Pt₄NiAl₂Co₃ intermetallic (space group Amm2, No. 38)
functional: r2SCAN+rVV10
magnetic moment: 0.66 μ_B/atom

LiTiTe2 (space group P-3m1)
functional: BEEF-vdW
magnetic moment: 0.25 μ_B/atom

Zr₅RuFe₄ intermetallic (space group P4/mmm, No. 123), (110) face, 8.9-Å-thick slab
functional: hybrid DFT (HSE06)
magnetic moment: 0.50 μ_B/atom

Cs2UI6 (space group P-3m1), (10-10) surface, 14.3 Å film
functional: DFT (r2SCAN)
magnetic moment: 0.22 μ_B/atom